Relaxed structures from a DFT study of Ge on Y's site next to N on O's site in Y2O3 (Ia-3); on the Y site with 6 O at a mean 2.28 Å

They can include metastable forms, forms that only their symmetry keeps from distorting, and reference structures, such as a clean host or a free molecule. Many lattices were held, and may come from another functional. Learned potentials proposed many of the starting structures, and made any amorphous part.

A supercell with the defect (1 Ge, 1 N, 95 O and 63 Y atoms, charge +3, net moment 1 μB), relaxed in HSE06:
160
Lattice="0 -10.6089 -10.6089 -10.6089 10.6089 0 10.6089 0 -10.6089" pbc="T T T"
Y 10.543 -10.585 -21.158
Y 5.298 -5.292 -21.205
O 6.764 -6.67 -20.181
O 9.565 -9.113 -19.844
O 1.347 -1.067 -19.745
Y 7.607 -5.299 -18.571
Y -2.304 0.013 -18.556
Y 5.296 -2.655 -18.244
Y 0.007 2.665 -18.216
O 9.233 -6.333 -17.409
O 3.925 -4.27 -17.408
O 1.376 1.042 -17.419
O 6.359 -6.793 -17.291
O 1.044 -3.844 -17.29
O -1.043 -1.49 -17.292
O 6.769 -3.921 -16.972
O 3.804 -1.388 -17.018
O -1.491 1.385 -16.959
Y 7.98 -7.598 -15.921
Y 0.007 -5.314 -15.904
Y 5.303 -5.312 -15.927
Y 2.655 -3.005 -15.913
Y -2.612 -2.34 -15.924
Y 0.007 0.001 -15.905
Y 2.648 2.307 -15.915
O -1.476 -3.954 -14.87
O 9.124 -3.908 -14.866
O 1.499 -1.387 -14.871
O -3.818 1.391 -14.86
O 3.848 -6.797 -14.833
O -4.222 -1.503 -14.564
O 4.257 -3.853 -14.536
O 6.332 -1.493 -14.541
O 1.044 1.49 -14.538
O -1.031 3.836 -14.536
O 6.71 -6.324 -14.413
O 1.39 -4.279 -14.421
O -1.375 -1.06 -14.417
O 3.922 1.049 -14.435
O 4.056 -9.781 -14.173
Y 5.413 -7.874 -13.552
Y 0.017 -2.657 -13.601
Y -2.286 -5.326 -13.27
Y 3.005 -5.317 -13.258
Y -2.985 0.006 -13.269
Y 2.312 0 -13.262
Y 7.58 -0.003 -13.259
Y -2.287 5.319 -13.259
N -6.938 -0.001 -13.174
Y -5.188 -2.762 -13.011
Y -0.047 -7.94 -12.873
Y 5.297 -2.658 -12.912
Y 0.016 2.657 -12.925
O 1.382 -6.398 -12.1
O -3.913 -4.275 -12.135
O 6.702 -4.258 -12.092
O 3.924 -1.046 -12.088
O -1.374 1.053 -12.1
O 1.386 4.285 -12.092
O 4.28 -6.792 -11.975
O -1.053 -3.824 -11.993
O 1.045 -1.488 -11.983
O -4.216 1.513 -11.97
O 6.329 1.495 -11.982
O 4.253 3.875 -11.99
O -0.991 6.843 -11.969
O 1.49 -9.36 -11.789
O -1.489 -6.699 -11.651
O 3.808 -3.932 -11.657
O -3.953 -1.379 -11.69
O 1.499 1.392 -11.655
O -1.48 3.943 -11.653
O 6.783 -1.38 -11.645
Y 2.67 -7.622 -10.629
Y 0.004 -5.302 -10.604
Y 5.308 -5.292 -10.599
Y -2.649 -2.993 -10.611
Y 2.652 -2.305 -10.609
Y 0.013 0.007 -10.617
Y 5.292 -0.003 -10.596
Y -5.231 0.103 -10.558
Y -2.61 2.334 -10.599
Y 7.917 2.311 -10.603
Y 2.655 3.006 -10.609
Y -0.009 5.283 -10.596
Y -2.664 7.614 -10.602
Y -8.039 -2.369 -10.519
O 1.479 -3.927 -9.564
O -1.511 -1.373 -9.584
O -6.799 1.375 -9.591
O -3.814 3.923 -9.558
O 1.503 6.681 -9.553
O -1.491 9.234 -9.561
O 3.806 1.392 -9.517
O -6.384 -1.485 -9.372
O 1.055 -6.819 -9.251
O -4.26 -3.801 -9.249
O 4.249 -1.485 -9.209
O -1.047 1.488 -9.215
O 1.048 3.814 -9.212
O -4.257 6.792 -9.224
O -1.391 -4.254 -9.137
O 1.374 -1.036 -9.103
O -3.932 1.042 -9.126
O 6.678 1.061 -9.095
O -6.699 4.249 -9.133
O 3.924 4.281 -9.123
O -1.376 6.351 -9.112
Y 0.002 -2.657 -8.316
Y -5.316 2.679 -8.295
Y 5.297 2.664 -8.286
Y -0.031 7.941 -8.267
Y 2.304 -5.299 -7.962
Y -7.629 0.013 -7.962
Y -2.306 -0.012 -7.963
Y -2.99 5.297 -7.953
Y 2.992 -0.008 -7.947
Y 2.308 5.28 -7.931
Y -0.007 2.642 -7.607
Y -5.305 7.935 -7.618
O -3.936 -1.052 -6.817
O -1.368 4.242 -6.791
O -6.698 6.363 -6.787
O -3.908 9.55 -6.807
O 1.059 -3.772 -6.673
O -1.05 -1.497 -6.683
O 1.371 1.035 -6.733
O -6.363 1.486 -6.705
O -4.259 3.803 -6.69
O 4.251 1.501 -6.582
O -9.122 3.936 -6.359
O -3.813 6.674 -6.352
O 3.832 -1.363 -6.322
O -1.484 1.359 -6.335
O 1.517 3.878 -6.309
Y -5.199 10.562 -5.373
Y 0.01 -5.295 -5.321
Y -2.691 -2.311 -5.309
Y -5.32 0.003 -5.314
Y -0.058 -0.038 -5.343
Y 2.63 2.291 -5.306
Y -2.663 2.986 -5.305
Y -5.307 5.282 -5.326
Y -7.931 7.635 -5.297
O -3.829 1.377 -4.263
O -6.808 3.931 -4.255
O 1.51 -1.264 -4.08
O -6.334 6.781 -3.955
O -1.003 3.751 -3.928
O -1.386 -1.046 -3.814
O 1.144 1.299 -3.769
O -3.912 4.256 -3.824
O -9.225 6.397 -3.826
Y -0.04 -2.685 -3.025
Y -5.314 2.659 -3
Y -7.617 5.319 -2.668
Ge 1.774 -0.013 -2.628
O -1.393 1.03 -1.473
O -9.426 9.271 -1.482
O -6.777 6.864 -1.114
